DFT results

cubic Sc₄Co₇Ge₆ (scandium cobalt germanide) (Im3̄m) by DFT-r2SCAN -> rms displacement along one axis at 298 K (Sc) 0.074 Å, rms displacement along one axis at 298 K (Co) 0.065 Å, rms displacement along one axis at 298 K (Ge) 0.067 Å
tetragonal GaCrSnO₆ (gallium chromium tin oxide) (P4₂nm) by r²SCAN+U -> rms displacement along one axis at 298 K (Ga) 0.069 Å, rms displacement along one axis at 298 K (Cr) 0.065 Å, rms displacement along one axis at 298 K (Sn) 0.062 Å, rms displacement along one axis at 298 K (O) 0.072 Å
CsTlBr4 (P212121) by r²SCAN+rVV10 -> rms displacement along one axis at 298 K (Cs) 0.203 Å, rms displacement along one axis at 298 K (Tl) 0.179 Å, rms displacement along one axis at 298 K (Br) 0.197 Å
tetragonal Ti₂FePdSb₂ (titanium iron palladium antimonide) (I4̄2d) by DFT-r2SCAN -> rms displacement along one axis at 298 K (Ti) 0.072 Å, rms displacement along one axis at 298 K (Fe) 0.068 Å, rms displacement along one axis at 298 K (Pd) 0.068 Å, rms displacement along one axis at 298 K (Sb) 0.067 Å
orthorhombic Ba₂ZnS₃ (barium zinc sulfide) (Pnma) by r²SCAN+rVV10 -> rms displacement along one axis at 298 K (Ba) 0.098 Å, rms displacement along one axis at 298 K (Zn) 0.103 Å, rms displacement along one axis at 298 K (S) 0.097 Å
cubic Zn₄P₆ON₁₂ (I4̄3m) by DFT-r2SCAN -> rms displacement along one axis at 298 K (Zn) 0.072 Å, rms displacement along one axis at 298 K (P) 0.052 Å, rms displacement along one axis at 298 K (O) 0.072 Å, rms displacement along one axis at 298 K (N) 0.065 Å
rhombohedral ZnAl₁₀O₁₆ (zinc aluminum oxide) (R3m) by DFT-r2SCAN -> rms displacement along one axis at 298 K (Zn) 0.063 Å, rms displacement along one axis at 298 K (Al) 0.057 Å, rms displacement along one axis at 298 K (O) 0.062 Å
tetragonal LaMgSi₂ (lanthanum magnesium silicide) (I4₁/amd) by DFT-r2SCAN -> rms displacement along one axis at 298 K (La) 0.074 Å, rms displacement along one axis at 298 K (Mg) 0.096 Å, rms displacement along one axis at 298 K (Si) 0.083 Å
hexagonal Gd₂O₂S (P3̄m1) by DFT-r2SCAN -> rms displacement along one axis at 298 K (Gd) 0.063 Å, rms displacement along one axis at 298 K (O) 0.075 Å, rms displacement along one axis at 298 K (S) 0.075 Å
ZrNBr (Pmmn) by r²SCAN+rVV10 -> rms displacement along one axis at 298 K (Zr) 0.078 Å, rms displacement along one axis at 298 K (N) 0.084 Å, rms displacement along one axis at 298 K (Br) 0.137 Å
ErCu3O2(SeO3)2Cl (Pmmn) by DFT-r2SCAN -> rms displacement along one axis at 298 K (Er) 0.076 Å, rms displacement along one axis at 298 K (Cu) 0.102 Å, rms displacement along one axis at 298 K (Se) 0.081 Å, rms displacement along one axis at 298 K (Cl) 0.193 Å, rms displacement along one axis at 298 K (O) 0.103 Å
monoclinic InVF₄ (indium vanadium fluoride) (C2/c) by r²SCAN+U -> rms displacement along one axis at 298 K (In) 0.166 Å, rms displacement along one axis at 298 K (V) 0.085 Å, rms displacement along one axis at 298 K (F) 0.126 Å
tetragonal Fe₆GeSi (P4/mmm) by DFT-r2SCAN -> rms displacement along one axis at 298 K (Fe) 0.070 Å, rms displacement along one axis at 298 K (Ge) 0.069 Å, rms displacement along one axis at 298 K (Si) 0.072 Å
orthorhombic SrLaCuS₃ (strontium lanthanum copper sulfide) (Pnma) by DFT-r2SCAN -> rms displacement along one axis at 298 K (Sr) 0.095 Å, rms displacement along one axis at 298 K (La) 0.083 Å, rms displacement along one axis at 298 K (Cu) 0.112 Å, rms displacement along one axis at 298 K (S) 0.089 Å
rhombohedral BaSn₄(PO₄)₆ (R3̄) by DFT-r2SCAN -> rms displacement along one axis at 298 K (Ba) 0.117 Å, rms displacement along one axis at 298 K (Sn) 0.064 Å, rms displacement along one axis at 298 K (P) 0.068 Å, rms displacement along one axis at 298 K (O) 0.100 Å
orthorhombic Sr₂ScAlO₅ (strontium scandium aluminum oxide) (Cmc2₁) by DFT-r2SCAN -> rms displacement along one axis at 298 K (Sr) 0.082 Å, rms displacement along one axis at 298 K (Sc) 0.070 Å, rms displacement along one axis at 298 K (Al) 0.071 Å, rms displacement along one axis at 298 K (O) 0.080 Å
orthorhombic LiNiAsO₄ (Pnma) by r²SCAN+U -> rms displacement along one axis at 298 K (Li) 0.135 Å, rms displacement along one axis at 298 K (Ni) 0.070 Å, rms displacement along one axis at 298 K (As) 0.064 Å, rms displacement along one axis at 298 K (O) 0.083 Å
orthorhombic Y₃ScO₆ (yttrium scandium oxide) (Cmc2₁) by DFT-r2SCAN -> rms displacement along one axis at 298 K (Y) 0.067 Å, rms displacement along one axis at 298 K (Sc) 0.069 Å, rms displacement along one axis at 298 K (O) 0.080 Å
Sc2Hf3N4 (P-3m1) by DFT-r2SCAN -> rms displacement along one axis at 298 K (Sc) 0.055 Å, rms displacement along one axis at 298 K (Hf) 0.052 Å, rms displacement along one axis at 298 K (N) 0.060 Å
orthorhombic Sr₃MgGe₂ (strontium magnesium germanide) (Ibam) by DFT-r2SCAN -> rms displacement along one axis at 298 K (Sr) 0.127 Å, rms displacement along one axis at 298 K (Mg) 0.117 Å, rms displacement along one axis at 298 K (Ge) 0.113 Å
Ba2LaWO6 (C2/m) by r²SCAN+U -> rms displacement along one axis at 298 K (Ba) 0.105 Å, rms displacement along one axis at 298 K (La) 0.079 Å, rms displacement along one axis at 298 K (W) 0.068 Å, rms displacement along one axis at 298 K (O) 0.121 Å
orthorhombic Mg₃CdO₄ (magnesium cadmium oxide) (Pmn2₁) by DFT-r2SCAN -> rms displacement along one axis at 298 K (Mg) 0.080 Å, rms displacement along one axis at 298 K (Cd) 0.089 Å, rms displacement along one axis at 298 K (O) 0.083 Å
orthorhombic AlCrS₃ (aluminum chromium sulfide) (Cmc2₁) by r²SCAN+rVV10 -> rms displacement along one axis at 298 K (Al) 0.092 Å, rms displacement along one axis at 298 K (Cr) 0.079 Å, rms displacement along one axis at 298 K (S) 0.088 Å
rhombohedral In₃Te₄ (indium telluride) (R3̄m) by r²SCAN+rVV10 -> rms displacement along one axis at 298 K (In) 0.137 Å, rms displacement along one axis at 298 K (Te) 0.125 Å